[r²SCAN] (101) intermetallic Zr4NiAg surface (P4/mcc, No. 124), slab thickness = 8.2 Å: ⟨d_NN⟩ = 2.668 Å, slab thickness d between the centres of the outermost atoms = 6.837 Å, minimum atomic pair distance r_min = 2.515 Å
[HSE] thallium iron bromide TlFeBr4 (Pnna, No. 52), (001) slab, slab thickness = 15.2 Å (remark: not the ground state): ⟨d_NN⟩ = 2.517 Å, slab thickness d between the centres of the outermost atoms = 14.66 Å, minimum atomic pair distance r_min = 2.337 Å
[r²SCAN] SrAu2Zn2 (I4/mmm), (100) surface, 8.4 Å film: ⟨d_NN⟩ = 2.725 Å, slab thickness d between the centres of the outermost atoms = 6.279 Å, minimum atomic pair distance r_min = 2.585 Å
[r²SCAN] (110) intermetallic Sc4Zr surface (I4/m, No. 87), slab thickness = 5.1 Å: ⟨d_NN⟩ = 3.066 Å, slab thickness d between the centres of the outermost atoms = 3.842 Å, minimum atomic pair distance r_min = 3.045 Å
[r²SCAN] (110) intermetallic Mg3Sc4Ru surface (P4/mmm, No. 123), slab thickness = 4.5 Å: ⟨d_NN⟩ = 2.869 Å, slab thickness d between the centres of the outermost atoms = 2.300 Å, minimum atomic pair distance r_min = 2.581 Å
[GGA-PBEsol] intermetallic Ti5In4, film, in (110) orientation,, ~7 Å thick, outermost In replaced by Pb: ⟨d_NN⟩ = 2.858 Å, vertical distance between the top and bottom atoms = 5.671 Å, first-neighbor distance from a substitutional site to the film's host atoms = 2.971 Å
[r²SCAN] LaCO (C2/m), (010) surface, 5.9 Å film: ⟨d_NN⟩ = 1.947 Å, slab thickness d between the centres of the outermost atoms = 4.112 Å, minimum atomic pair distance r_min = 1.254 Å
[r²SCAN] barium tin oxide BaSnO3 (C2/c, No. 15), (010) slab, slab thickness = 10.4 Å: ⟨d_NN⟩ = 2.091 Å, slab thickness d between the centres of the outermost atoms = 9.069 Å, minimum atomic pair distance r_min = 1.953 Å
[r²SCAN] (110) intermetallic Ti3WNi2 surface (P4/mmm, No. 123), slab thickness = 4.4 Å: ⟨d_NN⟩ = 2.411 Å, slab thickness d between the centres of the outermost atoms = 2.208 Å, minimum atomic pair distance r_min = 2.339 Å
[r²SCAN] (110) ordered ScIn0.8Ga0.2 surface (P4/mmm, No. 123), slab thickness = 9.0 Å: ⟨d_NN⟩ = 3.046 Å, slab thickness d between the centres of the outermost atoms = 6.877 Å, minimum atomic pair distance r_min = 2.908 Å
[r²SCAN] (10-10) intermetallic Sc4RhAu2Ag surface (R-3m, No. 166), slab thickness = 6.8 Å: ⟨d_NN⟩ = 2.717 Å, slab thickness d between the centres of the outermost atoms = 5.488 Å, minimum atomic pair distance r_min = 2.559 Å
[r²SCAN] Pd6NiIn5 (Immm), (001) surface, 6.5 Å film: ⟨d_NN⟩ = 2.716 Å, slab thickness d between the centres of the outermost atoms = 4.787 Å, minimum atomic pair distance r_min = 2.646 Å
[HSE] (11-20) CdInAsS surface (R3m, No. 160), slab thickness = 6.3 Å: ⟨d_NN⟩ = 2.533 Å, slab thickness d between the centres of the outermost atoms = 4.867 Å, minimum atomic pair distance r_min = 2.459 Å
[GGA-PBEsol] (001) scheelite-type UGeO4 surface, slab thickness = 11.0 Å: ⟨d_NN⟩ = 1.864 Å, slab thickness d between the centres of the outermost atoms = 9.956 Å, minimum atomic pair distance r_min = 1.771 Å
[r²SCAN] (110) intermetallic FeRh5Ga4 surface (P4/mmm, No. 123), slab thickness = 4.2 Å: ⟨d_NN⟩ = 2.557 Å, slab thickness d between the centres of the outermost atoms = 2.333 Å, minimum atomic pair distance r_min = 2.499 Å
[r²SCAN] hafnium zirconium carbide HfZr2C3 (P-3m1, No. 164), (10-10) slab, slab thickness = 14.2 Å: ⟨d_NN⟩ = 2.239 Å, slab thickness d between the centres of the outermost atoms = 13.04 Å, minimum atomic pair distance r_min = 2.137 Å
[r²SCAN] (010) In3NP2 surface (Imm2, No. 44), slab thickness = 11.9 Å: ⟨d_NN⟩ = 2.302 Å, slab thickness d between the centres of the outermost atoms = 10.42 Å, minimum atomic pair distance r_min = 2.153 Å
[r²SCAN] tantalum sulfide Ta3S4 (P63/m, No. 176), (0001) slab, slab thickness = 5.0 Å: ⟨d_NN⟩ = 2.405 Å, slab thickness d between the centres of the outermost atoms = 4.035 Å, minimum atomic pair distance r_min = 2.295 Å
[GGA-PBEsol] intermetallic MoNi2, film, in (001) orientation,, thickness ≈ 8 Å, indexed as {0001} in the underlying hexagonal cell, Pd substituted for the outermost Ni: ⟨d_NN⟩ = 2.520 Å, vertical distance between the top and bottom atoms = 6.632 Å, first-neighbor distance from a substitutional site to the film's host atoms = 2.553 Å
[GGA-PBEsol] TlSe-type TlInTe2 (I4/mcm), (101) surface, 8.1 Å film: ⟨d_NN⟩ = 2.879 Å, slab thickness d between the centres of the outermost atoms = 6.350 Å, minimum atomic pair distance r_min = 2.642 Å
[GGA-PBEsol] (100) NdSeF surface (P4/nmm, No. 129), slab thickness = 4.0 Å: ⟨d_NN⟩ = 2.553 Å, slab thickness d between the centres of the outermost atoms = 3.177 Å, minimum atomic pair distance r_min = 2.420 Å
[HSE] (010) Ga2Ge2O7 surface (P21/c, No. 14), slab thickness = 9.7 Å: ⟨d_NN⟩ = 1.772 Å, slab thickness d between the centres of the outermost atoms = 8.936 Å, minimum atomic pair distance r_min = 1.691 Å
[r²SCAN] (10-10) intermetallic BaPt2CuGa4 surface (R-3m, No. 166), slab thickness = 4.9 Å: ⟨d_NN⟩ = 2.565 Å, slab thickness d between the centres of the outermost atoms = 5.119 Å, minimum atomic pair distance r_min = 2.389 Å
[HSE06+D3] palladium tin selenide PdSnSe4 (C2/m, No. 12), two-dimensional structure, 2-layer-thick film: ⟨d_NN⟩ = 2.536 Å, vertical distance between the top and bottom atoms = 8.713 Å, mean interlayer d-spacing = 5.728 Å